Simulation summary

Q: What does HSE06 hybrid DFT give for gold at an interstitial site (Au_i) in α-Al2O3 (spin state with total moment 0 μB for defect charge +1 and 1 μB for defect charge 0, metastable form of the defect at charge +1) (remark: one charge is never the lowest (negative U); from an extrapolated curve; such barriers missed their lab check, and real ones can be far lower)?
A: The classical capture barrier from the configuration-coordinate curves (electron capture at charge +1) is 0.25 eV.

Q: What does r2SCAN meta-GGA give for F on C's site next to a vacancy of Si in 4H-SiC (space group P63mc) (on the hexagonal site of C and the quasi-cubic site of Si, net spin 0 μB at charge -1 and 1 μB at charge -2, in a metastable form at charge -2) (remark: a lower electronic state was found; such barriers missed their lab check, and real ones can be far lower)?
A: The classical capture barrier from the configuration-coordinate curves (electron capture at charge -1) is 0.02 eV and the Marcus capture barrier (electron capture at charge -1) is 0.03 eV.

Task: estimate the HSE06 hybrid DFT result for a substitutional carbon impurity at the nitrogen site (C_N) in beta-Si3N4 (N site type: 3 × Si at mean 1.74 Å, spin polarization 1 μB at q = 0 and 0 μB at q = -1, metastable minimum used for q = 0) (remark: from an extrapolated curve; such barriers missed their lab check, and real ones can be far lower).
Answer: classical capture barrier from the configuration-coordinate curves (hole capture at charge -1) 0.53 eV

Task: estimate the DD-r²SCAN result for a vacancy of Si in HfSiO4 (space group I41/amd) (net spin 4 μB at charge +2 and 3 μB at charge +1, in a metastable form at charge +1) (remark: the same atoms are lower as another defect; such barriers missed their lab check, and real ones can be far lower).
Answer: classical capture barrier from the configuration-coordinate curves (hole capture at charge +1) 0.00 eV and Marcus capture barrier (hole capture at charge +1) 0.00 eV

Task: estimate the HSE06 hybrid DFT result for the vacancy-tin pair (V_O–Sn_Ga) in InGaZnO4 (space group P2/m) (cation-ordered structure, O site coordinated by 2 Ga + 2 Zn (mean distance 1.99 Å), total magnetic moment 1 μB for q = +2 and 0 μB for q = +1) (remark: one charge is never the lowest (negative U); the pair isn't bound at some charges; such barriers missed their lab check, and real ones can be far lower).
Answer: classical capture barrier from the configuration-coordinate curves (electron capture at charge +2) 0.26 eV, Marcus capture barrier (electron capture at charge +2) 0.25 eV, classical capture barrier from the configuration-coordinate curves (hole capture at charge +1) 0.00 eV and Marcus capture barrier (hole capture at charge +1) 0.00 eV

Task: estimate the r2SCAN meta-GGA result for a substitutional rhodium impurity at the zirconium site (Rh_Zr) in monoclinic ZrO2 (spin magnetic moments of 2 and 1 μB in charge states +1 and 0, respectively) (remark: the host also self-traps holes; from an extrapolated curve; such barriers missed their lab check, and real ones can be far lower).
Answer: classical capture barrier from the configuration-coordinate curves (hole capture at charge 0) 0.00 eV

Q: What does HISS give for the hydrogen-arsenic pair (H_i–As_Si) in α-quartz SiO2 (space group P3221) (spin state with total moment 1 μB for defect charge +1 and 0 μB for defect charge 0, metastable form of the defect at charge 0) (remark: one charge is never the lowest (negative U); such barriers missed their lab check, and real ones can be far lower)?
A: The classical capture barrier from the configuration-coordinate curves (hole capture at charge 0) is 0.28 eV and the Marcus capture barrier (hole capture at charge 0) is 0.11 eV.

Task: estimate the r2SCAN meta-GGA result for a zirconium vacancy (V_Zr) in HfZrO4 (space group Pc) (spin magnetic moments of 1 and 0 μB in charge states -1 and -2, respectively) (remark: such barriers missed their lab check, and real ones can be far lower).
Answer: classical capture barrier from the configuration-coordinate curves (electron capture at charge -1) 0.76 eV

Q: What does r2SCAN meta-GGA give for the vacancy-tin pair (V_O–Sn_Hf) in monoclinic HfO2 (O site type: 3 × Hf at mean 2.08 Å, spin polarization 0 μB at q = +2 and 1 μB at q = +1, metastable minimum used for q = +1) (remark: one charge is never the lowest (negative U); the host also self-traps holes; such barriers missed their lab check, and real ones can be far lower)?
A: The classical capture barrier from the configuration-coordinate curves (hole capture at charge +1) is 0.26 eV and the Marcus capture barrier (hole capture at charge +1) is 0.21 eV.

Task: estimate the HISS result for a substitutional platinum impurity at the silicon site (Pt_Si) in zinc-blende SiGe (ordered alloy, total magnetic moment 1 μB for q = -1 and 0 μB for q = -2) (remark: the same atoms are lower as another defect; the spin is unsure; from an extrapolated curve; such barriers missed their lab check, and real ones can be far lower).
Answer: classical capture barrier from the configuration-coordinate curves (hole capture at charge -2) 1.65 eV

Task: estimate the DD-r²SCAN result for silver on a lattice site (Ag_Ge) in Ge (spin magnetic moments of 1 and 2 μB in charge states 0 and -1, respectively) (remark: the spin is unsure; such barriers missed their lab check, and real ones can be far lower).
Answer: classical capture barrier from the configuration-coordinate curves (electron capture at charge 0) 0.76 eV, Marcus capture barrier (electron capture at charge 0) 0.87 eV and Marcus capture barrier (hole capture at charge -1) 0.19 eV

Task: estimate the HISS result for Si on N's site in wurtzite GaN (space group P63mc) (net spin 1 μB at charge 0 and 0 μB at charge -1) (remark: such barriers missed their lab check, and real ones can be far lower).
Answer: classical capture barrier from the configuration-coordinate curves (electron capture at charge 0) 0.64 eV, Marcus capture barrier (electron capture at charge 0) 0.76 eV and Marcus capture barrier (hole capture at charge -1) 0.93 eV

Q: What does HISS give for a vacancy (V_Si) in Si (spin magnetic moments of 1 and 0 μB in charge states -1 and -2, respectively) (remark: the spin is unsure; one vibration describes it poorly; such barriers missed their lab check, and real ones can be far lower)?
A: The classical capture barrier from the configuration-coordinate curves (electron capture at charge -1) is 0.10 eV and the Marcus capture barrier (electron capture at charge -1) is 0.03 eV.

Q: What does r2SCAN meta-GGA give for a substitutional tungsten impurity at the gallium site (W_Ga) in β-Ga2O3 (6-coordinate Ga site, mean Ga–O bond length 2.00 Å, spin-only moments 0 μB (charge +3) and 1 μB (charge +2)) (remark: from an extrapolated curve; such barriers missed their lab check, and real ones can be far lower)?
A: The classical capture barrier from the configuration-coordinate curves (electron capture at charge +3) is 0.14 eV.